* RbKN6 in I422, No. 97: MACE-MPA-0 (machine-learned potential) volume 18.7 Å³ per atom